orthorhombic Ga5As3Te3 (Pmm2, #25); HSE06; calculated minimum direct band gap: 0.41 eV; bandgap calculated with spin–orbit coupling (SOC): 0.36 eV
CuAu-I ordered In0.5Ga0.5As (P-4m2, #115), start: r²SCAN; G0W0 from r2SCAN; minimum direct G0W0 band gap (r2SCAN starting point): 0.65 eV; direct QP gap minus fundamental QP gap (G_0W_0 from r2SCAN): 0.00 eV [experimental value: In0.5Ga0.5As (alloy, F-43m): band gap 0.75 eV]